Compound; Symmetry; System; Method; Remark; Result
nickel monoaluminide; Pm-3m; Rh solute, rich conditions defined by equilibrium with the elemental solids or by vacancy formation energies falling to zero, other intermetallic or compound phases disregarded; RPBE on r²SCAN geometries; "the same calculation in r2SCAN missed its lab check; this route is in doubt"; "equilibrium activation energy Q for diffusion via Al vacancies in the Ni-rich limit, measured from its lowest-energy site 2.95 eV; activation energy for Al-vacancy-mediated diffusion at equilibrium under Al-rich conditions, referenced to the most stable site 6.07 eV"
TiAl3; I4/mmm; dissolved Sn, rich limits set by the pure elements or spontaneous vacancies, ignoring other compounds; optB86b-vdW on r²SCAN geometries; "the same calculation in r2SCAN missed its lab check; this route is in doubt"; "equilibrium activation energy Q for diffusion via Al vacancies in the Ti-rich limit, measured from its lowest-energy site 2.43 eV; activation energy for Al-vacancy-mediated diffusion at equilibrium under Al-rich conditions, referenced to the most stable site 2.96 eV"
scandium trialuminide; Pm-3m; Hf solute, rich conditions defined by equilibrium with the elemental solids or by vacancy formation energies falling to zero, other intermetallic or compound phases disregarded; optB86b-vdW on r²SCAN geometries; "the same calculation in r2SCAN missed its lab check; this route is in doubt"; "activation energy for Al-vacancy-mediated diffusion at equilibrium under Al-rich conditions, referenced to the most stable site 5.20 eV; equilibrium activation energy Q for diffusion via Al vacancies in the Sc-rich limit, measured from its lowest-energy site 2.00 eV"